DFT results

[r2SCAN+rVV10 shifted to the HSE06 gap] IrTeI [P21/m]: long-wavelength refractive index = 3.41, ε∞ = 11.6, index of refraction at 589 nm = 4.15, Δn (long-wavelength limit) = 0.558, Δn(589 nm) = 0.878, direct absorption edge (α = 1 μm⁻¹) = 1.59 eV